First-principles data

When the reaction GeH4(g) → GeH3* + H* (dissociative adsorption; GeH3 goes to the C atom and H to the Si atom) at an atom of a step's edge and a top atom bonded to it (bare Si and bare C) on otherwise H-covered 4H-SiC(000-1) with bilayer steps (2.62 nm² cell) is calculated with transition-state theory on rev-vdW-DF2//r2SCAN+rVV10 (remark: r2SCAN+rVV10 missed its lab check on barriers), the log10 of the reaction rate per free site in s⁻¹ from the gas at 1 Torr and 1100 °C is 2.3, the log10 of the reaction rate per free site in s⁻¹ from the gas at 1 Torr and 1350 °C is 2.5 and the log10 of the reaction rate per free site in s⁻¹ from the gas at 1 Torr and 1600 °C is 2.6. When the etch step (*Si)3Si• + CF4(g) → (*Si)3SiF + CF3(g) (the dangling bond taking F from CF4) on slab of Si(111) whose top-layer atoms are each capped with one H (supercell cross-section 1.15 nm²) is calculated with transition-state theory on HSE06-D3(BJ)//r2SCAN+rVV10 (remark: this method missed its lab check on barriers; semilocal DFT tends to lower or remove radicals' barriers), the log10 of the reaction rate per free site in s⁻¹ from the gas phase at 1 Torr and 25 °C is -21.1, the log10 of the reaction rate per free site in s⁻¹ from the gas phase at 1 Torr and 250 °C is -10.5, the log10 of the reaction rate per free site in s⁻¹ from the gas phase at 1 Torr and 600 °C is -4.7 and the log10(k/s⁻¹) for barrier crossing from the adsorbed state at 25 °C is -12.7. We ran transition-state theory on HSE06-D3(BJ)//r2SCAN+rVV10 on the etch step (*N)2SiF2 + HCl(g) → (*N)SiClF2 + *NH (HCl breaking the Si-N back bond; once the site has reacted with 1 HF) on amorphous Si3N4 functionalized with NH2 (4.3/nm²) and NH (4.3/nm²) (fourfold-coordinated Si, initially 1.59/1.61 Å from its F neighbors and 1.73/1.75 Å from its N neighbors, 1.73 Å bond dissociates, 1.16 nm² simulation cell) (remark: r2SCAN+rVV10 missed its lab check on barriers; its edge-sharing tetrahedra may be unusually reactive; one patch of a glass that a learned potential made; one site of one small amorphous model; the surface is metastable, as it has a lower form) and found that its log10 of the reaction rate per free site in s⁻¹ from the gas phase at 1 Torr and 25 °C is -15.5, its log10 of the reaction rate per free site in s⁻¹ from the gas phase at 1 Torr and 250 °C is -8.0, its log10 of the reaction rate per free site in s⁻¹ from the gas phase at 1 Torr and 600 °C is -4.0, its log10(k/s⁻¹) for barrier crossing from the adsorbed state at 25 °C is -11.9, its log10(k/s⁻¹) for barrier crossing from the adsorbed state at 250 °C is -1.9 and its log10(k/s⁻¹) for barrier crossing from the adsorbed state at 600 °C is 3.4. We ran transition-state theory on HSE06-D3(BJ)//r2SCAN+rVV10 on the etch step (*O)3Si(OH) + HCl(g) → (*O)3SiCl + H2O(g) (HCl replacing OH) on amorphous SiO2 surface bearing 4.1 OH per square nanometre (starting geometry around one Si atom: Si-O bonds of 1.60, 1.63, 1.64 and 1.64 Å, in a cell of 1.45 nm²) (remark: r2SCAN+rVV10 missed its lab check on barriers; one patch of a glass that a learned potential made; one site of one small amorphous model; the surface is metastable, as it has a lower form) and found that its log10 of the reaction rate per free site (s⁻¹) from the gas at 1 Torr and 25 °C is -12.1, its log10 of the reaction rate per free site (s⁻¹) from the gas at 1 Torr and 250 °C is -6.0, its log10 of the reaction rate per free site (s⁻¹) from the gas at 1 Torr and 600 °C is -2.7, its log10(k/s⁻¹) from the adsorbed state at 25 °C is -7.7, its log10(k/s⁻¹) from the adsorbed state at 250 °C is 0.7 and its log10(k/s⁻¹) from the adsorbed state at 600 °C is 5.2.